First-principles data

aqueous reduction [TiCl(OH)3(H2O)2] + H⁺ + e⁻ → [TiCl(OH)2(H2O)3] by LC-ωPBE-D3(BJ)/SMD//B3LYP-D4 with no outer waters (remark: the same calculation in ωB97M-V/SMD missed its lab check; the method's mean absolute error on like measurements is 0.44 V) => standard reduction potential vs SHE -0.02 V
single Se atom on free-standing graphene, divacancy with 4 rim C → N substitutions by HSE06-D3(BJ) on r2SCAN+rVV10 geometries (remark: r2SCAN+rVV10 missed the one such barrier measured; the top is no saddle, but the path's highest minimum; partly strain, at r2SCAN+rVV10's lattice constant) => energy relative to the free atom (at the transition state for passing through) -1.19 eV
H_Ta in TaSi2(10-12) (Si-terminated, site depth 1.2 Å), H sits at the side of the vacancy, whose formation is included by RPBE on rescaled rev-vdW-DF2 geometries (remark: the same calculation in rev-vdW-DF2 missed its lab check on pure metals; metastable, as the impurity lies lower away from the site) => substitution energy (H taken from gaseous ½ H2, Ta returned to solid Ta) 2.68 eV, segregation energy (from the like site 4.2 Å deep, negative if this site is favored) -1.32 eV
titanium (P63/mmc, No. 194), isolated 2.9 nm thick (10-11) slab, 26 atomic layers, both faces Ti-terminated and cut 0.37 Å above the next layer by PBEsol on rescaled r2SCAN geometries (remark: functionals differ widely on its moments) => density of states at the Fermi level 1.16 states/(eV atom)
wurtzite GaN co-doped with Zn (37.5% of cation sites) and Mo (12.5% of cation sites), stress-free, one quasi-random Ga24Zn18Mo6N48 cell by DFT-PBEsol (remark: not checked against measurements) => lattice constant a 3.232 Å, lattice constant c 5.240 Å
O vacancy near the SiO2/strained-Si0.75Ge0.25(001) interface, strain set by Si, 5.7 Å into the amorphous SiO2 from interface 1, total charge 0, reaction: Si-Si + NH3 → Si-NH2 + H-Si by DFT-HSE06 (remark: one path at one site in one model; an end point may not be fully relaxed; may include a change elsewhere in the stack; not checked against measurements) => energy of the transition state relative to the neutral site alone and NH3 in the gas 0.92 eV, energy of the final state relative to the neutral site alone and NH3 in the gas -1.29 eV
the gas-phase ligand exchange SiCl3CH2CH3 + Zn(C2H5)2 → SiCl2(CH2CH3)2 + Zn(C2H5)Cl by ωB97X-D3(BJ) => Si-Cl distance (reacting bond in the first reactant) 2.04 Å, Si-Cl Mayer bond order (reacting bond in the first reactant) 1.21, Hirshfeld charge on the Si in the first reactant 0.36 e, Zn-C distance (reacting bond in the second reactant) 1.96 Å, Zn-C Mayer bond order (reacting bond in the second reactant) 0.97, Hirshfeld charge on the Zn in the second reactant 0.48 e
bare (111)-oriented aluminum surface, O atom (in C5H7CuO2; bonded to C and Cu) of the adsorbed product of the step Cu(acac)2 → Cu(acac)* + acac*, coverage 0.91 per nm² by RPBE ΔSCF on r2SCAN+rVV10 geometries (remark: its lab check passed, but had no case like this; the product may have lower forms) => core-level O 1s binding energy (from the Fermi level, calibrated to one measured line) 531.46 eV
amorphous ternary oxide containing indium and zinc in a mole ratio of 1 to 1, O atom (bonded to 4 In; 2.80 Å from the defect) at an O vacancy holding two H (charge +2; as one H on metal and a hydroxyl; the missing O was bonded to 2 In and 2 Zn; nearest metals Zn at 1.9 Å, In at 2.1 Å, Zn at 2.6 Å, In at 3.0 Å and In at 3.6 Å) by DFT-r2SCAN (remark: not checked against measurements; a learned potential made the glass; without the cell's charged background, about 0.2 eV higher per unit of positive charge; with the core hole its sign may differ) => initial-state O 1s binding-energy shift (relative to its element's mean in the defect-free film) 0.47 eV, initial-state O 1s binding-energy shift (relative to the same atom without the defect) 0.16 eV
AlP (F-43m) with C on 3.12% of the P sites (7.6×10²⁰ cm⁻³), periodic array of neutral dopants, at the undoped r2SCAN lattice, no spin-orbit coupling by HSE06 on r2SCAN geometries (remark: not checked against measurements) => Fermi level below the valence band edge (undoped host with as many holes in jellium) 0.139 eV
bare TiN(100) surface, C atom (in C4H12HfN2; bonded to 3 H and N; C-N 1.46 Å; one of 3 alike) of the adsorbed product of the step Hf(NMe2)3* → Hf(NMe2)2* + NMe2* (earlier: Hf(NMe2)4 dissociates at its bond to NMe2), coverage 0.86 per nm² by r2SCAN ΔSCF on r2SCAN+rVV10 geometries (remark: not checked against measurements; the program warned about the relaxation's electronic state; the product may have lower forms) => core-level C 1s binding-energy shift (relative to C bonded to 3 H and N in gaseous Hf(NMe2)4, a mean over 8 such atoms, after adding the adsorbate-free surface's work function) -1.78 eV, initial-state part of the C 1s shift (relative to C bonded to 3 H and N in gaseous Hf(NMe2)4, a mean over 8 such atoms, after adding the adsorbate-free surface's work function) 0.22 eV, final-state (screening) part of the C 1s shift (relative to C bonded to 3 H and N in gaseous Hf(NMe2)4, a mean over 8 such atoms, after adding the adsorbate-free surface's work function) -2.00 eV
interstitially dissolved Cl in the subsurface region of Ti5Si3(0001) terminated by Si and Ti, 2.1 Cl atoms/nm², most stable site 2.15 to 4.3 Å deep by rev-vdW-DF2 => height of Cl above the clean surface's top atoms -3.80 Å, distance from Cl to the nearest Ti 2.37 Å, Bader charge of Cl -1.05 e